Calculated properties

Sr₂ZnNi₃Si₄N₂ (No. 21); rVV10 (remark: doubtful: it includes the strain energy of another functional's geometry); excess enthalpy over a mechanical mixture of I4/mmm SrNi₂Si₂N and I4/mmm SrZn₂Si₂N 0.576 meV atom⁻¹